First-principles data

orthorhombic Mg2NiGa3(0 1 0) slab (Cmcm, #63), 4.2 Å thick / DFT-HSE06 (remark: doubtful) / N(E) within ~0.2 eV of E_F: 0.406 states/eV per atom
PdNb2Se6 (C2/m), neutral Nb interstitial, 27-atom cell / rVV10 / N(E) within ~0.4 eV of E_F: 0.367 states/eV per atom
chalcopyrite CdSiAs2 / DFT-PBEsol / atomic volume: 23.8 Å^3/atom
alpha-WO3 (P4/ncc, #130), Zn-on-W substitution, 1/8 substitution / r2SCAN+rVV10 / substitutional energy: 11.49 eV
rhombohedral Ba2CaAu(11-20) slab (R3m, #160), 8.9 Å thick / r2SCAN+SOC / electron work function: 2.30 eV
AmOCl (P4/nmm), (100) surface, 9.9 Å film / PBEsol+U / ionization potential: 4.88 eV
YAu3 (Pmmn), (001) surface, 5.1 Å film / DFT-PBEsol / N(E) within ~0.2 eV of E_F: 0.374 states/eV per atom
Ti2InN MAX phase(10-10) slab, 10.6 Å thick / DFT-r2SCAN / N(E) within ~0.2 eV of E_F: 0.833 states/eV per atom
HfTi2SiO8 (Imm2), neutral Ti vacancy (site 2 of 2), 48-atom cell, from the pure elements / DFT-r2SCAN (remark: doubtful: the cell's symmetry or starting geometry may have kept it from a lower structure) / energy of formation: 14.84 eV
triclinic Ru2Co3Ni5Ag6 (P1, #1) / DFT-PBEsol / atomic volume: 13.2 Å^3/atom
rhombohedral ZnCr2SnO6 (R3, #146) / DFT-HSE06 / a-axis length: 5.128 Å / cell parameter along the c axis: 13.74 Å
orthorhombic In6AlGaSb8 (Amm2, #38) / PBEsol+D3 / ΔE_f: -0.08 eV/atom
Ti2WB2, (100) film, about 9 Å thick (on the ordered crystal's own axes), with Hf for the outermost Ti / DFT-PBEsol / electron work function: 3.72 eV
hexagonal RaPdO3 (P63mc, #186), neutral missing O atom, 30-atom cell, μ_i = μ_i(pure element) / DFT-HSE06 (remark: doubtful: it includes the strain energy of another functional's geometry) / energy of formation: 1.95 eV
TiBi4 (P4/mcc), (100) surface, 13.9 Å film / DFT-PBEsol / average nearest-neighbour interatomic distance: 2.934 Å / film thickness (nucleus to nucleus): 11.42 Å / minimum distance between any two atoms: 2.906 Å
trigonal TiSiC2 (P3m1, #156) / DFT-r2SCAN / orientationally averaged effective hole mass (harmonic average): 0.394 m₀